Computed values

r2SCAN-D4/SMD//B3LYP-D4 run on hydrolytic cleavage of Ge–H by liquid water in the Ge(SiH3)F2–H cluster representing SiGe, model with 3 extra explicit waters, reacting associatively in pure water (remark: this method missed its lab check) finished: reactant-complex free energy at 25 °C, referenced to the free reactants = 16.6 kJ/mol, G_rel of the Ge–O bond-forming, H-transfer transition state TS1 (25 °C, zero at separated reactants) = 54.7 kJ/mol, Gibbs free energy change for forming the intermediate adduct from the separated reactants at 25 °C = 22.2 kJ/mol, ΔG(TS2, Ge–H cleavage + H transfer) vs. separated reactants at 25 °C = 88.9 kJ/mol, product-complex free energy at 25 °C, referenced to the free reactants = -7.3 kJ/mol